Computed values

[r2SCAN] near-interface regular Ga–O bond, a-HfO2 on a-InGaZnO4, 1.4 Å into the amorphous InGaZnO4 from interface 2, total charge 0, reaction: among the atoms of Ga-O + H2, a step that breaks Ga-O and H-H and forms Ga-O, In-H, Zn-O and O-H (remark: one path at one site in one model; a more direct path may be much lower; not checked against measurements): energy at the top of the minimum-energy path relative to the unreacted neutral site and isolated H2 = 2.33 eV
[r2SCAN] Sc3PbB [Pm-3m], r2SCAN structure: Sharvin conductance per unit area through the (001) plane = 0.107 ×10¹⁵ S/m², Sharvin conductance per unit area through the (110) plane = 0.106 ×10¹⁵ S/m², Sharvin conductance per unit area through the (111) plane = 0.109 ×10¹⁵ S/m²
[rev-vdW-DF2//r²SCAN+rVV10] pristine TiN(100), MoCl5 adsorbed on a full inhibitor layer of bis(dimethylamino)dimethylsilane (bound by SiMe2(NMe2)2 → SiC4H12N* + C2H6N*; 1.1 per nm²), A = 1.78 nm² per cell (remark: not checked against measurements): adsorption energy for molecular (undissociated) adsorption, negative if favourable = -3.52 eV
[r2SCAN] O vacancy in the vicinity of the a-InGa3Zn2O8/a-Al2O3 interface, d = 0.3 Å from interface 1 into a-InGa3Zn2O8, first shell 1 Al / 1 Ga / 1 Zn (remark: one site in one model; includes a wider rearrangement of the stack; not converged with the cell's size; a lower structure may be missing; the same calculation in HSE06 missed its lab check): disproportionation energy U_eff for 2 D^q → D^(q+1) + D^(q−1), q = +1 = -0.95 eV